Calculated properties

Formula, Case, Theory, Remark, Length of the shortest sulfur–carbon bond [Å], Maximum bond distance r_max(S–C) [Å], Length of the S-Ru bond to the substrate [Å], Length of the S-Al bond to the substrate [Å], Vertical offset Δz from the highest non-H atom of the pre-adsorption surface [Å]
bare RuAl(110), "S atom (bonded to 2 C, and to Ru and Al of the surface) of intact adsorbed thiophene, coverage 1.00 per nm²", r²SCAN+rVV10, "at best metastable, as a reacted form is lower", 1.87, 1.93, 2.34, 2.45, 2.0